First-principles data

When In3GaF6 (space group Fmmm) is calculated with HSE06, the calculated energy gap is 1.8 eV.
When the thorium technetium chloride ThTcCl (space group R$\bar{3}$m) is calculated with r²SCAN+rVV10, the calculated energy gap is 0.0 eV.
We ran HSE06 on CrGe$_2$Br$_6$ (space group C2/m) and found that its calculated energy gap is 2.5 eV.
We ran HSE06 on CrH$_2$F$_2$ (space group C2/m) and found that its calculated energy gap is 4.7 eV.
When wurtz-kesterite Ag$_2$FeSiS$_4$ is calculated with HSE06, the calculated energy gap is 2.8 eV.
We ran HSE06 on BaSrBiSbO$_6$ (space group F$\bar{4}$3m) and found that its calculated energy gap is 2.8 eV.
We ran HSE06 on the titanium nickel germanide TiNi$_5$Ge (space group P4/mmm) and found that its calculated energy gap is 0.0 eV.
When the sodium lithium indium iodide NaLiIn$_2$I$_4$ (space group P2/m) is calculated with HSE06, the calculated energy gap is 2.1 eV.